crystal & symmetry & case & functional & result \\
\hline
wolframite-type scandium niobate & P2/c & interstitial Sc (Sc_{i}) & r²SCAN with HSE06 band edges & number of singly occupied orbitals in the +3 charge state 0.00; number of singly occupied orbitals in the +2 charge state 1; number of singly occupied orbitals in the +1 charge state 2; number of singly occupied orbitals in the 0 charge state 1; number of singly occupied orbitals in the -1 charge state 0.00 \\
RhSF & P3m1 & interstitial Rh (Rh_{i}), in the growth that favours it most & r²SCAN+rVV10 with HSE06 band edges & formation energy with the Fermi level at midgap 2.02 eV \\
Li4TaNb3O12 & R3 & H in an interstitial position (H_{i}) & r²SCAN with HSE06 band edges & number of singly occupied orbitals in the +1 charge state 0.00; number of singly occupied orbitals in the 0 charge state 1; number of singly occupied orbitals in the -1 charge state 0.00 \\
Zn3InGaO6 & R3m & Li on Zn's site, site 3a at 0 0 0.12 & DD-RSH-CAM & trap level E_t − E_v (1+/0) 1.22 eV; trap depth E_c − E_t (1+/0) 2.98 eV; trap level E_t − E_v (0/1-) 1.81 eV; trap depth E_c − E_t (0/1-) 2.39 eV \\